compound	symmetry	system	method	remark	result
gaseous ZrCl3	-	10 Pa in 100 Pa of N2	unimolecular rate theory on CCSD(T)//PBE0-D3(BJ)	the same calculation in ωB97M-V missed its lab check on main-group rates; a ground state's spin is unsure	decadic logarithm of the maximum total rate coefficient for single-step unimolecular decomposition in s⁻¹ at 100 °C -56.3; decadic logarithm of the maximum total rate coefficient for single-step unimolecular decomposition in s⁻¹ at 200 °C -41.6; decadic logarithm of the maximum total rate coefficient for single-step unimolecular decomposition in s⁻¹ at 300 °C -32.1; decadic logarithm of the maximum total rate coefficient for single-step unimolecular decomposition in s⁻¹ at 400 °C -25.5
amorphous WO3 with 4.1 OH per nm² (a model of tungsten's native oxide)	-	reaction [C4H12NSi]H* + MoCl5 → [C4H12NSi]MoCl4* + HCl at a full inhibitor layer of bis(dimethylamino)dimethylsilane (bound by SiMe2(NMe2)2 + 2 H* → SiC4H13N* + C2H7N; 2.0 per nm²), less one molecule per cell,, 1.46 nm² cell	optB88-vdW//r2SCAN+rVV10	not checked against measurements; from a constrained structure, not a true saddle; one patch of a glass that a learned potential made	ΔETS (vs. separated reactants) 1.67 eV; ΔE‡ (from the adsorbed state) 3.56 eV
scandium trialuminide (Al3Sc)	Pm-3m	(210) facet, outer planes as cut: Al2/AlSc/Al2/AlSc at depths of 0.0/0.9/1.8/2.7 Å	optB88-vdW//rev-vdW-DF2	not checked against measurements	E_vac − EF 4.66 eV
aqueous Al–Sb oxidation reaction between Br2 and the Al(OH)2(H2O)–SbH2 molecular cluster model of AlSb	-	3 further explicit waters, etchant at 1 mol/L, one-step oxidation	LC-ωPBE-D3(BJ)/SMD//B3LYP-D4	this method missed its lab check; includes the metal's uptake of water; the metal may hold too few waters	G(reactant complex) − G(separated reactants) at 25 °C 3.4 kJ/mol; Gibbs energy of the transition state relative to the separated reactants (Sb-Br forms, Al-Sb breaks and Br-Br breaks, 25 °C) 36.5 kJ/mol; G(product complex) − G(separated reactants) at 25 °C -331.2 kJ/mol